{"compound": "rhombohedral BeCd2ZnS4", "space_group": "R3m", "system": "(11-20) surface, 7.7 Å slab", "method": "DFT-HSE06", "E_surf [J m⁻²]": 0.25}